rev-vdW-DF2 run on CH3C(O)CHCHCHC* → CH3C(O)CHCCHC* + H* on Ru(0001) (remark: not checked against measurements) finished: ΔEr (each adsorbed species calculated separately) = -0.26 eV
r2SCAN+rVV10 run on amorphous SiO2 surface bearing 4.1 OH groups per nm², reaction O-H* + Hf(OiPr)4 → O-Hf(OiPr)3* + iPrOH (Hf(OiPr)4 = tetraisopropoxohafnium) at a full inhibitor layer of bis(dimethylamino)dimethylsilane (bound by SiMe2(NMe2)2 + H* → SiC4H12N* + C2H7N; 2.1 per nm²), less one molecule per cell,, 1.45 nm² supercell (remark: not checked against measurements; one patch of a glass that a learned potential made; the reference layer relaxed to a lower form; the separated products may be too high; the slab has a lower form) finished: overall energy change of reaction from isolated reactants to isolated products = -0.81 eV
r2SCAN+rVV10//rev-vdW-DF2 run on SiIN(C(CH3)(NCH3))(CH3)* → SiN(C(CH3)(NCH3))(CH3)* + I* on the Co/Si-terminated CoSi(100) surface (remark: not checked against measurements; an adsorbate has partly split; close to its periodic image, so may depend on the cell's size; the slab's lower magnetic state isn't used) finished: ΔEr (each adsorbed species calculated separately) = 0.22 eV
RPBE//rev-vdW-DF2 run on AlH(CH3)2F* → Al(CH3)2F* + H* on the Al-terminated Al3Ta(110) surface (remark: this method puts whole depositions too far uphill) finished: ΔEr (each adsorbed species calculated separately) = 0.46 eV